Calculated properties

near-interface V_Ga, fully strained (pseudomorphic) Al₀.₅Ga₀.₅N on GaN(0001), 3.5 Å into the Al₀.₅Ga₀.₅N from interface 2, the N-face (000-1) of GaN against Al₀.₅Ga₀.₅N, site bonded to 4 N by HSE06 (remark: one site in one model; a metastable level; the defect moves or rebonds away from this site; this method missed its lab check) -> trap energy E_T − E_V for the +3/+2 transition, with respect to the GaN valence band 0.86 eV, depth of the (+3/+2) level below the GaN conduction band minimum 2.35 eV, trap energy E_T − E_V for the +3/+2 transition, with respect to the Al₀.₅Ga₀.₅N valence band 1.27 eV, depth of the (+3/+2) level below the Al₀.₅Ga₀.₅N conduction band minimum 2.88 eV
interstitial H near the interface of SiO2 on the polar faces of GaN, 4.8 Å into the GaN from interface 2, the N face, (000-1), of GaN against SiO2, bonded to 1 N at charge +1, bonded to 3 Ga at charge -1 by TASK (remark: one site in one model; a metastable level in HSE06; the same calculation in HSE06 missed its lab check) -> trap energy E_T − E_V for the 0/-1 transition, with respect to the GaN valence band 1.40 eV
an O vacancy with added 2 H near the interface of Al2O3 on GaN(0001), 0.8 Å into the amorphous Al2O3 from interface 1, the Ga face, (0001), of GaN against Al2O3 by HSE06 (remark: one site in one model; a metastable level; the passivant doesn't stay bonded at the defect; a nearby site is lower; a lower state of another sort isn't counted; this method missed its lab check) -> trap energy E_T − E_V for the +4/+3 transition, with respect to the GaN valence band 1.52 eV
near-interface V_Ga, fully strained (pseudomorphic) Al₀.₂₅Ga₀.₇₅N on GaN(0001), 4.2 Å into the Al0.25Ga0.75N from interface 1, the Ga face, (0001), of GaN against Al0.25Ga0.75N by r2SCAN (remark: one site in one model; one charge is only metastable; the defect moves or rebonds away from this site; the same calculation in HSE06 missed its lab check) -> trap energy E_T − E_V for the +4/+3 transition, with respect to the GaN valence band -0.43 eV
N dangling bond (backed by two Si) near the interface of Si3N4 on GaN(1-100), a-Si₃N₄ side of interface 1, d = 1.5 Å by r2SCAN (remark: one site in one model; the glass itself may hold the carrier; the same calculation in HSE06 missed its lab check) -> trap energy E_T − E_V for the +1/0 transition, with respect to the GaN valence band 0.90 eV, trap energy E_T − E_V for the 0/-1 transition, with respect to the GaN valence band 1.89 eV
H interstitial near the Al₂SiO₅/GaN(0001) interface, a-Al₂SiO₅/GaN(000-1) (N face) interface 2, 3.3 Å into the a-Al₂SiO₅, 1 O bonded at q = +1, 2 Al bonded at q = -1 by HSE06 (remark: one site in one model; a metastable level; includes a wider rearrangement of the stack; not converged with the cell's size; this method missed its lab check) -> trap energy E_T − E_V for the 0/-1 transition, with respect to the GaN valence band 0.83 eV, depth of the (0/-1) level below the GaN conduction band minimum 2.38 eV, 0/-1 CTL referenced to the VBM of amorphous Al₂SiO₅ 1.73 eV, trap level (0/-1) below E_C of a-Al₂SiO₅ 3.98 eV
interstitial H near the interface of HfO2 on GaN(0001), 1.2 Å into the GaN from interface 1, the Ga face, (0001), of GaN against HfO2, bonded to 1 N at charge +1, bonded to 1 Ga + 1 Hf at charge -1 by HSE06 (remark: one site in one model; its depth differs with its charge; this method missed its lab check) -> trap energy E_T − E_V for the +1/-1 transition, with respect to the GaN valence band 2.01 eV, depth of the (+1/-1) level below the GaN conduction band minimum 1.20 eV, +1/-1 CTL referenced to the VBM of amorphous HfO₂ 3.07 eV, trap level (+1/-1) below E_C of a-HfO₂ 2.48 eV